DFT results

| compound | symmetry | functional | remark | ratio of bulk to shear moduli (K/G) | longitudinal wave velocity [km s⁻¹] | transverse speed of sound [km s⁻¹] | mean sound speed [km s⁻¹] | Debye temperature θ_D [K] | minimum phonon thermal conductivity [W/(m K)] |
|---|---|---|---|---|---|---|---|---|---|
| Sc4MgZn | P4/mmm | r²SCAN | metallic, and in good metals electrons carry most of the heat | 1.61 | 5.68 | 3.31 | 3.67 | 387 | 0.86 |
| WO(P2O7) | C2/m, #12 | r2SCAN+rVV10 | - | 1.49 | 5.14 | 3.06 | 3.39 | 439 | 1.2 |
| ordered Ta1.5Nb1.5Sn | R32, #155 | r²SCAN | metallic, and in good metals electrons carry most of the heat | 7.58 | 4.24 | 1.42 | 1.62 | 182 | 0.56 |
| Sr6PdAu2 | Pnnm, #58 | r²SCAN | metallic, and in good metals electrons carry most of the heat | 2.33 | 2.72 | 1.42 | 1.59 | 137 | 0.26 |
| KDy2Cl7 | P21/c | r2SCAN+rVV10 | - | 3.04 | 2.81 | 1.34 | 1.51 | 150 | 0.34 |
| Sc2Mg2Co | I4/mmm, #139 | r²SCAN | metallic, and in good metals electrons carry most of the heat | 1.39 | 5.99 | 3.63 | 4.01 | 438 | 0.99 |
| Ca2Ir2B | Immm | r²SCAN | metallic, and in good metals electrons carry most of the heat | 3.09 | 3.74 | 1.78 | 2.00 | 228 | 0.59 |
| CoIr4 | I4/m, #87 | r²SCAN | metallic, and in good metals electrons carry most of the heat | 1.67 | 5.44 | 3.14 | 3.49 | 435 | 1.1 |
| Ca2Cu3Zn2 | C2/m, #12 | r²SCAN | metallic, and in good metals electrons carry most of the heat | 2.47 | 4.22 | 2.16 | 2.42 | 272 | 0.68 |
| BaNbRuAs2 | I-4m2, #119 | r²SCAN | metallic, and in good metals electrons carry most of the heat | 3.34 | 4.06 | 1.88 | 2.12 | 223 | 0.55 |
| Sb2TeSe2 | R3m, #160 | r2SCAN+rVV10 | - | 1.63 | 3.20 | 1.86 | 2.06 | 200 | 0.41 |
| Zn2Sn | Imm2 | r²SCAN | metallic, and in good metals electrons carry most of the heat | 2.30 | 3.81 | 2.00 | 2.24 | 247 | 0.60 |